{"compound": "monoclinic RhCoCuNi", "space_group": "C2", "method": "DFT (PBEsol)", "density of states within about 0.4 eV of the Fermi energy [states/eV per atom]": 1.324, "near-E_F spin polarization [%]": -47.47, "maximum local spin moment [Bohr magnetons]": 1.866}
{"compound": "MgTi4O8", "space_group": "R-3m", "system": "-0.8% biaxial strain in the (0001) plane", "method": "r2SCAN meta-GGA", "density of states within about 0.4 eV of the Fermi energy [states/eV per atom]": 0.333, "strain energy E_s [meV atom⁻¹]": 1.779, "mean in-plane stress σ_∥ (positive = tensile) [GPa]": -2.847}
{"compound": "hexagonal molybdenum diboride (MoB2)", "space_group": "P6_3/mmc", "system": "at a pressure of 8 GPa", "method": "rSCAN", "density of states within about 0.4 eV of the Fermi energy [states/eV per atom]": 0.260}
{"compound": "SbGaSe2Te", "space_group": "P3m1", "method": "rev-vdW-DF2", "density of states within about 0.4 eV of the Fermi energy [states/eV per atom]": 0.299}
{"compound": "cubic SiFe2Al", "space_group": "Fm-3m", "method": "DFT (PBEsol)", "remark": "doubtful", "density of states within about 0.4 eV of the Fermi energy [states/eV per atom]": 0.657}
{"compound": "Co6FeNi7", "space_group": "P4/mmm", "method": "DFT (PBE)", "density of states within about 0.4 eV of the Fermi energy [states/eV per atom]": 1.471, "near-E_F spin polarization [%]": -76.26, "maximum local spin moment [Bohr magnetons]": 2.782}
{"compound": "hexagonal AuInTe2", "space_group": "P-6m2", "system": "at a pressure of 2 GPa", "method": "PBE+D4", "density of states within about 0.4 eV of the Fermi energy [states/eV per atom]": 0.433}
{"compound": "Chevrel-phase Mo6PbS8", "system": "(0001) plane strained biaxially by +2.4%", "method": "r2SCAN meta-GGA", "remark": "doubtful", "density of states within about 0.4 eV of the Fermi energy [states/eV per atom]": 0.493}